Calculated properties

r2SCAN predicts that tetragonal (P42/nmc) HfO2 with Al on 6.25% of the cation sites and Ta on 6.25% of the cation sites (clamped to the polar phase's (001) plane at +2% biaxial strain, in its own lowest orientation, one quasi-random Hf28Al2Ta2O64 cell) (remark: the same calculation in r2SCAN+rVV10 missed its lab check; the tetragonal cell is distorted, and is tetragonal only on average) has a relative energy ΔE (vs. monoclinic film) of 93.7 meV per formula unit.